First-principles data

Calculations on Sb₈Se₉S₃ (space group #2) with the study of doping limits (r2SCAN+rVV10, against HSE06's band edges) yield a depth of the n-type pinning level below the bottom of the conduction band of 0.30 eV and a p-type pinning level E_pin − E_VBM of 0.12 eV.
Calculations on HgZnTe₂ (space group #115) with the study of doping limits (r2SCAN+rVV10, against HSE06's band edges) yield a depth of the n-type pinning level below the bottom of the conduction band of 0.06 eV, a p-type pinning level E_pin − E_VBM of -0.47 eV and a lower of the n-type and p-type doping limits of -0.47 eV.
With the study of doping limits (r2SCAN, against HSE06's band edges), we obtain for CaZnAsF (space group P4/nmm) a depth of the n-type pinning level below the bottom of the conduction band of 0.86 eV.
With the study of doping limits (r2SCAN+rVV10, against HSE06's band edges), we obtain for KNbSe₂ (space group #8) a depth of the n-type pinning level below the bottom of the conduction band of 0.54 eV.